Computed values

Crystal & Space group & System & Functional & Remark & Result \\
\hline
Nb4V2CN5 & P3m1 & neutral C vacancy, 48-atom cell & r²SCAN & - & density of states within about 0.4 eV of the Fermi energy 0.342 states/eV per atom \\
YMnNi4 & F-43m & Zr substituting for Y, 1 in 4 & r²SCAN & - & density of states within about 0.4 eV of the Fermi energy 0.719 states/eV per atom; degree of spin polarisation around E$_{F}$ -46.09 %; M$_{tot}$ per cell 21.66 μB; maximum atom-resolved spin moment 4.090 μB \\
La2IrPd & P4/mmm & - & optB88-vdW & - & density of states within about 0.4 eV of the Fermi energy 0.619 states/eV per atom \\
In$_{2}$Al$_{2}$N$_{3}$P & P3m1, trigonal & neutral P-on-In antisite defect (4-fold site), periodic cell with 32 atoms & r2SCAN+SOC & - & density of states within about 0.4 eV of the Fermi energy 0.064 states/eV per atom \\
cubic Laves phase TiCr$_{2}$ & - & Rh-on-Ti substitution, site fraction 1/8 & HSE & - & density of states within about 0.4 eV of the Fermi energy 0.573 states/eV per atom \\
CoNi2AuN & No. 123 & - & r²SCAN & - & density of states within about 0.4 eV of the Fermi energy 0.701 states/eV per atom; degree of spin polarisation around E$_{F}$ -50.73 %; maximum atom-resolved spin moment 1.823 μB \\
Li$_{2}$CuO$_{2}$ (lithium cuprate) & C2/m, monoclinic & N-on-O substitution, site fraction 1/12 & GGA-PBEsol & doubtful: the moment doesn't fit the electron count, so bands are partly filled on this k-mesh & density of states within about 0.4 eV of the Fermi energy 0.222 states/eV per atom; degree of spin polarisation around E$_{F}$ -19.15 %; M$_{tot}$ per cell 3.101 μB; maximum atom-resolved spin moment 0.557 μB \\
In$_{2}$PSb & P3m1, trigonal & S-on-P substitution, site fraction 1/9 & rev-vdW-DF2 & - & density of states within about 0.4 eV of the Fermi energy 0.138 states/eV per atom \\
ScTiCu$_{4}$GaAl & P4/mmm, tetragonal & Sn-on-Al substitution, site fraction 1/4 & DFT-LDA & - & density of states within about 0.4 eV of the Fermi energy 0.328 states/eV per atom \\
Nb$_{4}$Ag$_{3}$AuIn$_{4}$ & Imm2, orthorhombic & - & r²SCAN & - & density of states within about 0.4 eV of the Fermi energy 0.838 states/eV per atom; energy relative to the composition-weighted average of NbAuIn and NbAgIn in their P63/mmc forms 0.458 meV per atom \\
LaMnNP & P4/nmm & - & HSE & - & density of states within about 0.4 eV of the Fermi energy 0.116 states/eV per atom; degree of spin polarisation around E$_{F}$ -4.69 %; maximum atom-resolved spin moment 2.261 μB \\
Cs$_{4}$PtO$_{4}$ & I4/m, tetragonal & F-on-O substitution, site fraction 1/16 & HSE12 & - & density of states within about 0.4 eV of the Fermi energy 0.282 states/eV per atom \\
Ni5Si & P-62m & - & HISS & - & density of states within about 0.4 eV of the Fermi energy 0.624 states/eV per atom \\
In$_{2}$GeSTe$_{2}$ & I4mm, tetragonal & As-on-S substitution, site fraction 1/5 & rMS-RPBEl & - & density of states within about 0.4 eV of the Fermi energy 0.368 states/eV per atom \\
Mg3La2Zn3 & R3m & neutral Zn vacancy (site 1 of 3), 32-atom cell & TM & - & density of states within about 0.4 eV of the Fermi energy 0.472 states/eV per atom \\
PbCdSn$_{2}$Te$_{4}$ & Imma, orthorhombic & - & TM & doubtful & density of states within about 0.4 eV of the Fermi energy 0.167 states/eV per atom \\
Ta$_{5}$NbMo$_{6}$ & Immm, orthorhombic & neutral Nb-on-Ta antisite defect (site 1 of 3), periodic cell with 24 atoms & r²SCAN & - & density of states within about 0.4 eV of the Fermi energy 0.731 states/eV per atom \\
AgCu$_{5}$P & P4/mmm, tetragonal & neutral Cu vacancy (11-fold site), periodic cell with 28 atoms & GGA-PBEsol & - & density of states within about 0.4 eV of the Fermi energy 0.351 states/eV per atom \\
rhombohedral molybdenum diboride & - & Mg-on-Mo substitution, site fraction 1/8 & HSE & - & density of states within about 0.4 eV of the Fermi energy 0.183 states/eV per atom \\
Ba$_{5}$As$_{2}$ & P-1, triclinic & neutral Ba vacancy (3-fold site), periodic cell with 28 atoms & r2SCAN+SOC & - & density of states within about 0.4 eV of the Fermi energy 0.819 states/eV per atom \\
Co$_{4}$GaAl$_{3}$ & Pmmm, orthorhombic & - & r²SCAN & - & density of states within about 0.4 eV of the Fermi energy 0.480 states/eV per atom \\
ScBiRu$_{2}$O$_{6}$ & R3, rhombohedral & neutral Ru vacancy (site 1 of 2), periodic cell with 30 atoms & HSE & doubtful: the average over energy may be far from the value at the Fermi level itself, and can even change the other way & density of states within about 0.4 eV of the Fermi energy 0.404 states/eV per atom \\
NiSbAs & Pmn2$_{1}$, orthorhombic & - & SOGGA & - & density of states within about 0.4 eV of the Fermi energy 0.416 states/eV per atom \\
MgCoB & P4/nmm, tetragonal & - & GGA-PBEsol & - & density of states within about 0.4 eV of the Fermi energy 0.275 states/eV per atom \\